First-principles data

r2SCAN ΔSCF on r2SCAN+rVV10 geometries gives a surface Pt atom (bonded to H and 9 Pt, and to Si of the adsorbate; 0.1 Å above the adsorbate-free surface's top heavy atom; one of 2 alike) beside reacted SiH4 (split into SiH (on Pt) and 3 × H (on Pt)) on adsorbate-free Pt(111) (coverage = 0.94/nm2) (remark: its lab check passed, but had no case like this; other products may be lower) a BE(Pt 4f7/2) relative to the Fermi edge with single-line experimental calibration of 71.61 eV, a binding energy offset of the platinum 4f7/2 photoemission peak from the substrate's own peak of 0.55 eV, a ΔBE_initial(Pt 4f7/2) vs. substrate peak of 0.06 eV and a Pt 4f7/2 XPS shift due to final-state effects, measured from the substrate's own peak of 0.49 eV.